First-principles data

r2SCAN+U, scaled to measurement run on rhombohedral HfMgO3 [R3c] finished: r2SCAN+U-derived photon energy of Mn(II) emission = 1.77 eV
DFT (r2SCAN) run on tetragonal AlCoFe6 [P4/mmm] finished: theoretical density = 7.37 g cm⁻³, energy relative to the most stable decomposition products = 23 meV per atom, E_coh = 4.68 eV per atom, total DOS at the Fermi energy = 0.39 per eV per atom
r2SCAN+rVV10 run on trigonal Bi2In2Se5 [P-3m1] finished: theoretical density = 7.09 g cm⁻³, E_coh = 3.14 eV per atom, total DOS at the Fermi energy = 0.16 per eV per atom
r2SCAN+D4 run on gray As [R-3m] finished: E_form = 0.00 eV per atom; vs expt.: As (γ, yellow, cubic): formation enthalpy 3.5 kcal/mol (298 K, relative to gray alpha As)